DFT results

Task: estimate the r²SCAN+rVV10 result for an N atom (in C9H17HfN2O3; bonded to 2 C and Hf; accepting an H bond from O; one of 2 alike) of the adsorbed product of the step O-Hf(C5H5)(NMe2)2* + O3 → O-Hf(NMe2)2(C5H5O3)* (earlier: HfCp(NMe2)3 binds at O-H and loses NMe2 as HNMe2) on α-cristobalite SiO2(101) with 4.9 single silanols per nm² (coverage 0.61 per nm²) (remark: the product may have lower forms).
Answer: bond distance R(N–C) 1.46 Å, bond distance R(N–Hf) 2.05 Å, H···A distance as acceptor A in O–H···A 2.00 Å and perpendicular height above the outermost heavy atom of the adsorbate-free substrate 2.2 Å